Computed values

amorphous Ga-Zn oxide (Ga:Zn = 1:1), O atom (bonded to 1 Ga and 3 Zn; 2.58 Å from the defect) at interstitial H (charge -1; as a hydroxyl; nearest metals Zn at 2.4 Å, Zn at 2.5 Å, Ga at 2.6 Å, Ga at 2.8 Å and Zn at 3.0 Å)
functional: HSE06 on r2SCAN geometries
remark: such values missed their lab check; a learned potential made the glass; metals trap two of the electrons; includes a lasting rearrangement of the glass; the sign means little, as η is near 1
quadrupole coupling C_Q of ¹⁷O: -3.71 MHz

wurtzite ZnO in P63mc, Ir on Zn's site, charge +2, spin 1/2, about Cs symmetry, nucleus: Ir with 5 O at 1.92 to 2.07 Å, part of the defect and with the most spin
functional: hybrid DFT (HSE06)
remark: transition-metal guests' couplings missed their lab check; sensitive to the k-mesh; much of the isotropic part may be the PAW potential's error; the PAW potential made test molecules' isotropic parts too large; rough, as it's sensitive to the k-mesh; the orbital term is left out, and may be large; the isotropic part lacks core polarization; in a test radical the isotropic part was over 25% off the all-electron value
isotropic ¹⁹³Ir hyperfine coupling a: -41.3 MHz

gas-phase ion-pair formation e⁻ + YPhCl2 → YCl2⁺ + Ph⁻ + e⁻
functional: ωB97M-V//ωB97X-D3(BJ)
remark: not checked against measurements
thermochemical threshold energy at 0 K: 8.94 eV

RuAl(110) surface carrying 9.0 F atoms per nm² on its terrace, etch step *RuF4 + *F → RuF5(g) (the Ru is an adatom, and takes F from the terrace), 1.00 nm² cell
functional: rev-vdW-DF2//r2SCAN+rVV10
remark: not checked against measurements; its electronic state is in doubt; other bonds change too; r2SCAN+rVV10's magnetism here may be an artefact; the open-shell product is less sure
desorption energy of the gaseous product (from its lowest adsorbed form found): 4.21 eV